Calculated properties

cubic V3Si, substitutional Mn impurity at the vanadium site, 1 of 24 replaced by r²SCAN -> N(E) within ~0.4 eV of E_F 1.116 states/eV per atom
tetragonal Fe3Co2Ni (P4/mmm), substitutional Cu impurity at the Fe site (8-fold site), biaxial ε_∥ = -3% on (001), 16.7% Cu by PBE -> N(E) within ~0.4 eV of E_F 0.944 states/eV per atom, spin polarisation near the Fermi level -62.33 %, total magnetic moment per cell 21.55 μB, largest local magnetic moment (spin contribution) 2.760 μB
CaZn2Si2 (Imm2) by LDA -> N(E) within ~0.4 eV of E_F 0.219 states/eV per atom
monoclinic Sn2Pb5GeTe2Se6 (Cm) by r²SCAN+rVV10 (remark: doubtful) -> conduction-band effective mass 0.21 m0